Simulation summary

tetragonal Ag3La20RbS32 [I-4, tetragonal]
functional: r²SCANh
total magnetic moment per atom: 0.0 μB/atom

orthorhombic FeLa2C [Immm, orthorhombic]
functional: r²SCAN+rVV10
total magnetic moment per atom: 0.0 μB/atom

triclinic AlGa3In28O48 [P-1, triclinic]
functional: r²SCAN
total magnetic moment per atom: 0.0 μB/atom

trigonal SnGa5La3O14 [P321, trigonal]
functional: r²SCAN
total magnetic moment per atom: 0.0 μB/atom

hexagonal Zn2Pr2I [P-6m2, hexagonal]
functional: r²SCAN+rVV10
remark: 4f moments left out; the magnetic order is undecided
total magnetic moment per atom: 0.0 μB/atom

tetragonal Ni4ScP3 [P4/mmm, tetragonal]
functional: r²SCAN
total magnetic moment per atom: 0.0 μB/atom

FePd7 [Fm-3m]
functional: r²SCAN
total magnetic moment per atom: 0.8 μB/atom

La3BiO6 [Ia-3]
functional: r²SCAN
total magnetic moment per atom: 0.0 μB/atom